1. aqueous conversion of [Cd(C3H2O4)2(H2O)3]²⁻ (octahedral, singlet, ligand bound by 3 carboxyl O) to [Cd(C3H2O4)2(H2O)2]²⁻ (trigonal bipyramidal, singlet, ligand bound by 3 carboxyl O), balanced by liquid water; ligand, in any protonation state: malonate: PBE0-D3(BJ)/SMD//B3LYP-D4 with no outer waters (remark: not checked against measurements) standard ΔG at 25 °C -1.7 kJ/mol